Simulation summary

ordered In₀.₂Ga₀.₈P₀.₆Sb₀.₄ in Imm2, no. 44 by DFT (r2SCAN) => effective mass of electrons 0.07 mₑ
Al1 Pd6 Sb1 in P4/mmm, no. 123 by DFT (r2SCAN) => volume per atom 15 Å^3/atom
Co5 Si3 U1 in P4/mmm, no. 123, biaxially strained by +0.75% in the (001) plane by hybrid DFT (HSE06) => theoretical band gap 0.0 eV
Hg1 Pb3 Sn1 Te5 in R3m, no. 160 by DFT (PBEsol) => formation energy per atom -0.3 eV atom⁻¹
Li4HF3 in Pm-3m, +1.5% uniaxial strain along [111], other dimensions held by hybrid DFT (HSE06) (remark: doubtful: the differences between the cells may be largely numerical noise or rounding) => effective mass of electrons 1.20 mₑ
cubic caesium lead bromide in Pm3̄m, no. 221, ε = +1% along [110], all other strain components zero by DFT (LDA) => theoretical band gap 1.2 eV
Au3 Na1 Te4 Zr1 in P4̄2m, no. 111, biaxially strained by -3.6% in the (100) plane by mTASK (remark: doubtful) => effective mass of electrons 1.06 mₑ
Ga1 Zn2 Zr1 in I4/mmm, no. 139 by PET-OMAD-S (machine-learned potential) => lowest zone-center optical phonon frequency (negative if imaginary) 18.47 cm^-1
Hf2Se3 in R-3 by DFT (PBEsol) => formation energy per atom -1.3 eV atom⁻¹
Ag1 Cu3 Pd1 in C2/c, no. 15 by EAM (force field) (remark: without LO-TO splitting) => highest optical phonon frequency at Γ 230 cm^-1
CGe13Si2 in P3m1, -1% biaxial strain in the (0001) plane by rMS-RPBEl => theoretical band gap 0.0 eV
VCrB2 in Amm2, +2.25% biaxial strain in the (001) plane, other dimensions held by DFT (PBEsol) => theoretical band gap 0.0 eV
As1 Cu3 Se4 in Fmm2, no. 42 by DFT (r2SCAN) => average DOS within approximately ±0.4 eV of the Fermi level 0.342 states/eV per atom
Ag1 Cu1 Se4 Y2 in Pm, no. 6, (001) in-plane biaxial strain of +2.4%, no out-of-plane cell relaxation by MACE-MPA-0 (machine-learned potential) => strain energy per atom 11.23 meV per atom, average of the two in-plane principal stresses (tension taken as positive) 2.777 GPa
ordered TiRhAs₀.₂₅P₀.₇₅ in P4̄3m, no. 215 by SOGGA => theoretical band gap 0.8 eV
Ag1 Cl4 Li3 in R3m, no. 160 by DFT (PBEsol) => Debye temperature from elastic constants 181.6 K
Ag2 F6 Re1 in P3̄m1, no. 164 by DFT (PBEsol) => density 7.319 g/cc, mean nearest-neighbour distance 2.096 Å, cell length a 5.697 Å, c-axis length 4.165 Å, ⟨d⟩ from the Ag site to its 12 NNs 2.739 Å
C₄H₂₁NO₆ in P2₁/m, no. 11, under an applied pressure of 1 GPa by HSE06+D3(BJ) => theoretical band gap 6.3 eV
Hg2CdSeTe2 in P3m1, on the lattice of Hg2ZnSeTe2 by hybrid DFT (HSE06) => theoretical direct gap Eg,dir 0.283 eV
Ga1 Li3 in Fm3̄m, no. 225 by DFT (r2SCAN) => theoretical band gap 0.0 eV
C3 Nb2 Ti2 in C2/m, no. 12 by PET-MAD-S 1.6 (machine-learned potential) => lowest zone-center optical phonon frequency (negative if imaginary) 199.1 cm^-1
chalcopyrite zinc tin nitride by DFT (r2SCAN) => theoretical band gap 0.4 eV
Th3P4-type Sm₃S₄, using the La₃S₄ cell parameters by DFT (PBEsol) => mean nearest-neighbour distance 2.879 Å, ⟨d⟩ from the Sm site to its 8 NNs 2.983 Å
Ir1 Mn1 Zn4 in C2/m, no. 12 by SevenNet-0 (machine-learned potential) => compression modulus 125 GPa